{"compound": "α-cristobalite SiO2(101) with 4.9 F per nm²", "system": "N atom (in C9H17N2Zr; bonded to 2 C and Zr; one of 2 alike) of reacted ZrCp(NMe2)3 (split into C9H17FN2Zr (with F from the slab, with no bond to the surface) and C2H6N (on Si)), coverage 0.61 per nm²", "method": "PBEsol ΔSCF on r2SCAN+rVV10 geometries", "remark": "its lab check passed, but had no case like this; other products may be lower", "N 1s core-level binding energy (CLBE, from the surface's pre-adsorption vacuum level, aligned to one measured peak) [eV]": 403.47}
{"compound": "amorphous HfO2 with 6.7 OH groups/nm²", "system": "N atom (in C6H17HfN2O; bonded to 2 C and Hf; one of 2 alike) of the adsorbed product of the step O-Hf(NEtMe)3* + H2O → O-Hf(NEtMe)2(OH)* + HNEtMe (earlier: Hf(NEtMe)4 binds at O-H and loses NEtMe as HNEtMe), at a coverage of 0.84/nm²", "method": "HSE06 ΔSCF on r2SCAN+rVV10 geometries", "remark": "its lab check passed, but had no case like this; one small patch, and a learned potential made the glass; the product may have lower forms", "N 1s core-level binding energy (CLBE, from the surface's pre-adsorption vacuum level, aligned to one measured peak) [eV]": 401.74}
{"compound": "β-Si3N4 (0001) with surface densities of 6.0 nm⁻² for NH2 and 6.0 nm⁻² for NH", "system": "surface N atom (bonded to H and Si, and to Si of the adsorbate; accepting an H bond from N, donating an H bond to N; level with the adsorbate-free surface's top heavy atom) beside the adsorbed product of the step N-SiH2(NHtBu)* + NH2 → N-SiH(NH2)(NHtBu)* + H (earlier: SiH2(NHtBu)2 binds at N-H and loses NHtBu as tBuNH2), at a coverage of 0.67/nm²", "method": "HSE06 ΔSCF on r2SCAN+rVV10 geometries", "remark": "its lab check passed, but had no case like this; the product may have lower forms", "N 1s core-level binding energy (CLBE, from the surface's pre-adsorption vacuum level, aligned to one measured peak) [eV]": 401.20, "N 1s core-level shift with respect to the substrate line [eV]": 0.77}